DFT-r2SCAN gives Ti substituting for Hf in HfMn4In in F-43m (1 in 4) (remark: doubtful) an average DOS within approximately ±0.4 eV of the Fermi level of 0.601 states/eV per atom, a spin polarization ratio near the Fermi energy of -5.42 %, a net spin magnetization integrated over the cell of 51.9 μ_B and a largest on-site spin moment of 3.668 μ_B.